We ran transition-state theory on r2SCAN+rVV10 (no better than guessing on published processes) on the initial uptake of dimethylbis(methylcyclopentadienyl)hafnium with no inhibitor on bare TiN(100) vs. a-SiO$_{2}$, σ(OH) = 4.1 nm⁻² (p$_{precursor}$ = 10 Pa) (remark: this method missed its lab check on sticking probabilities; first steps on ideal surfaces, not a film's selectivity; one patch of a glass that a learned potential made; the limits are for a further step that takes 1 s or no time; the slab has a lower form; this approach missed its lab check on selectivity; uptake on TiN(100) may be too high) and found that its lower limit of log10 of the uptake rate on TiN(100) over that on SiO2 (150 °C) is -7.0, its lower limit of log10 of the uptake rate on TiN(100) over that on SiO2 (250 °C) is -5.6, its lower limit of log10 of the uptake rate on TiN(100) over that on SiO2 (350 °C) is -4.7, its upper limit of log10 of the uptake rate on TiN(100) over that on SiO2 (150 °C) is -4.3, its upper limit of log10 of the uptake rate on TiN(100) over that on SiO2 (250 °C) is -3.4 and its upper limit of log10 of the uptake rate on TiN(100) over that on SiO2 (350 °C) is -2.8.